Simulation summary

With transition-state theory on rev-vdW-DF2//r2SCAN+rVV10, we obtain for MoO2Cl2 adsorbed on a full inhibitor layer of butylphosphonic acid (bound by BuPO3H2 → PC4H10O3* + ½ H2; 5.6 per nm²), less one molecule per cell, on clean (100) surface of TiN (1.78 nm² surface unit cell) (remark: not checked against measurements; the adsorbed precursor is ionized, so this holds only at about one per cell; with estimated vibrations) a log10 of the molecular desorption rate constant in s⁻¹ at 250 °C of 12.2. Calculations on bis(2,4-dimethylpentadienyl)ruthenium adsorbed on a full inhibitor layer of (dimethylamino)trimethylsilane (bound by SiMe3(NMe2) + H* → SiC3H9* + C2H7N; 0.7 per nm²) on methylated a-SiO2 (SiOCH model) with 2.8 Si-CH3 and 1.4 OH per nm² (1.45 nm² surface unit cell) with transition-state theory on rev-vdW-DF2//r2SCAN+rVV10 (remark: not checked against measurements; one patch of a glass that a learned potential made; the slab may have a lower form; with estimated vibrations) yield a log10 of the molecular desorption rate constant in s⁻¹ at 150 °C of 12.9. With transition-state theory on HSE06-D3(BJ)//r2SCAN+rVV10, we obtain for H2O adsorbed on a full inhibitor layer of trichloro(propyl)silane (bound by Si(nPr)Cl3 + H* → SiC3H7Cl2* + HCl; 2.6 per nm²) on a-Si3N4 with 4.3 NH2/nm² and 4.3 NH/nm² (1.16 nm² surface unit cell) (remark: r2SCAN+rVV10 missed its lab check on layers' densities and losses; one patch of a glass that a learned potential made; the slab has a lower form) a log10 of the molecular desorption rate constant in s⁻¹ at 150 °C of 12.7. With transition-state theory on rev-vdW-DF2//r2SCAN+rVV10, we obtain for tetrakis(dimethylamido)hafnium adsorbed on a full inhibitor layer of (dimethylamino)trimethylsilane (bound by SiMe3(NMe2) + H* → SiC3H9* + C2H7N; 2.7 per nm²) on a-Al2O3 (7.2 OH/nm²) (1.11 nm² surface unit cell) (remark: not checked against measurements; one patch of a glass that a learned potential made; the slab has a lower form; with estimated vibrations) a log10 of the molecular desorption rate constant in s⁻¹ at 150 °C of 12.2. Calculations on tetrakis(ethylmethylamido)hafnium adsorbed on a full inhibitor layer of bis(dimethylamino)dimethylsilane (bound by SiMe2(NMe2)2 → SiC4H12N* + C2H6N*; 1.3 per nm²) on bare (110) face of tungsten (1.48 nm² surface unit cell) with transition-state theory on optB88-vdW//r2SCAN+rVV10 (remark: not checked against measurements; with estimated vibrations) yield a log10 of the molecular desorption rate constant in s⁻¹ at 150 °C of 9.0, a log10 of the molecular desorption rate constant in s⁻¹ at 250 °C of 11.2 and a log10 of the molecular desorption rate constant in s⁻¹ at 350 °C of 12.7. Calculations on (1-ethyl-1,4-cyclohexadiene)(ethylbenzene)ruthenium adsorbed on a full inhibitor layer of ethanol (bound by EtOH → C2H5O* + ½ H2; 5.7 per nm²) on bare (0001) face of ruthenium (1.57 nm² surface unit cell) with transition-state theory on rev-vdW-DF2//r2SCAN+rVV10 (remark: not checked against measurements; with estimated vibrations) yield a log10 of the molecular desorption rate constant in s⁻¹ at 150 °C of 12.5.